{"compound": "amorphous oxide of In and Zn in the atomic ratio 2:1", "system": "O atom (bonded to 1 In and 2 Zn; 2.89 Å from the defect) at an O vacancy holding one H (charge +1; as H on metal; the missing O was bonded to 3 In and 1 Zn; nearest metals In at 2.1 Å, Zn at 2.4 Å, In at 2.6 Å, In at 2.7 Å and In at 3.0 Å)", "method": "r²SCAN", "remark": "not checked against measurements; a learned potential made the glass; includes a lasting rearrangement of the glass; without the cell's charged background, about 0.2 eV higher per unit of positive charge; with the core hole its sign may differ", "initial-state O 1s core-level shift (CLS) from the mean O binding energy in the defect-free film [eV]": 0.18, "O 1s binding energy shift in the initial-state approximation, relative to the same atom without the defect [eV]": 0.33}